{"compound": "wurtzite ZnO", "space_group": "P63mc", "system": "N on O's site, charge 0, spin 1/2, about Cs symmetry, nucleus: Zn with 3 O at 1.95 to 1.99 Å and 1 N at 1.98 Å, 1.98 Å from the atom with the most spin, mean of 2 alike", "method": "r2SCAN on HSE06 geometries", "remark": "its structure isn't quite that of the measured centre; the isotropic part lacks core polarization", "a_iso(⁶⁷Zn) [MHz]": -9.42, "axial hyperfine parameter b(⁶⁷Zn) (where A∥ = a + 2b) [MHz]": 5.71}
{"compound": "IGZO", "space_group": "No. 10", "system": "point defect Ir_Ga, Ga and Zn ordered in rows, charge +3, spin 1/2, about Cs symmetry, nucleus: Zn with 4 O at 1.92 to 2.22 Å, 3.46 Å from the atom with the most spin, mean of 2 alike", "method": "HSE", "remark": "the isotropic part lacks core polarization", "a_iso(⁶⁷Zn) [MHz]": -1.17, "axial hyperfine parameter b(⁶⁷Zn) (where A∥ = a + 2b) [MHz]": 0.10}
{"compound": "c-silicon", "system": "N_Si-Zn_Si associate, charge 0, spin 1/2, about Cs symmetry, nucleus: Zn with 3 Si at 2.39 to 2.48 Å and 1 N at 2.40 Å, part of the defect, 2.48 Å from the atom with the most spin", "method": "r2SCAN on HSE06 geometries", "remark": "the isotropic part lacks core polarization", "a_iso(⁶⁷Zn) [MHz]": -15.2, "axial hyperfine parameter b(⁶⁷Zn) (where A∥ = a + 2b) [MHz]": 8.22}